Computed values

According to AK13, Mg3Zn3S2Te4 (P3m1) has a mean electronic relative permittivity of 5.037 and a long-wavelength refractive index (mean over directions) of 2.244.

According to PET-MAD-S 1.6 (machine-learned potential), Cd3Zn2S4Te (R3m, no. 160) has a bulk modulus of 59 GPa.

At the r²SCAN level, SiGe (P4322, no. 95) shows a lattice constant a of 5.547 Å, a lattice constant c of 5.547 Å, a density of 3.920 g/cm³, a mean distance to the nearest neighbour of 2.385 Å, a shortest distance from Ge to its first shell of neighbours of 2.401 Å and a longest distance from Ge to its first shell of neighbours of 2.438 Å.

At the PET-MAD-S 1.6 (machine-learned potential) level, V4MoAl (P4/mmm, no. 123) shows an elastic constant C44 of 51.02 GPa, a Poisson's ratio (Hill average) of 0.340, a longitudinal speed of sound in a polycrystal of 5.953 km/s, a transverse speed of sound in a polycrystal of 2.933 km/s and an elastic Debye temperature of 406.0 K.

At the PET-MAD-S 1.6 (machine-learned potential) level, SrCaS2 (R-3m) (+2% biaxial strain in the (10-10) plane) shows a volume of 26.1 Å³ per atom.

According to HSE06, Zr2FeRh (P4/mmm, no. 123) has a calculated band gap of 0.00 eV.

According to r²SCAN, GeSi5 (P3m1, no. 156) ((0001) in-plane biaxial strain of -2.25%, no out-of-plane cell relaxation) has an energy relative to the unstrained cell of 16.55 meV/atom and a mean in-plane stress, positive in tension of -5.989 GPa.

According to PET-OMat-S (machine-learned potential), InB3N4 (P-4m2) has an elastic constant C44 of 171.6 GPa, a Poisson's ratio (Hill average) of 0.225, a longitudinal speed of sound in a polycrystal of 9.838 km/s, a transverse speed of sound in a polycrystal of 5.859 km/s and an elastic Debye temperature of 971.0 K.